Simulation summary

[DFT-PBEsol] monoclinic HgMg2Zn2SeTe4 in Cm: mixing enthalpy with respect to R3m HgZn4SeTe4 and R3m HgMg4SeTe4 = 10.04 meV/atom
[DFT-PBEsol] monoclinic Hg2MgZn7Se2Te8 in Cm: mixing enthalpy with respect to R3m HgZn4SeTe4 and R3m HgMg4SeTe4 = -13.29 meV/atom